compound  space group  system  theory  result
LiNbTe2  P63/mmc, no. 194  -  PBEsol+DMFT  largest lasting magnetic moment of any d shell in the paramagnetic regime 0.060 μ_B; largest instantaneous d-shell moment m_inst 1.761 μ_B
ZrTi5O6  P-62m, no. 189  -  PBEsol+DMFT  largest lasting magnetic moment of any d shell in the paramagnetic regime 0.030 μ_B; largest instantaneous d-shell moment m_inst 1.458 μ_B; mass enhancement m*/m 1.206
W3VCN  Imm2, no. 44  +3% biaxial strain in the (010) plane, other dimensions held  PBEsol+DMFT  largest lasting magnetic moment of any d shell in the paramagnetic regime 0.205 μ_B; largest instantaneous d-shell moment m_inst 1.825 μ_B; mass enhancement m*/m 1.136
KNbSe3  Amm2, no. 38  -  PBEsol+DMFT  largest lasting magnetic moment of any d shell in the paramagnetic regime 0.054 μ_B; largest instantaneous d-shell moment m_inst 1.685 μ_B; mass enhancement m*/m 1.042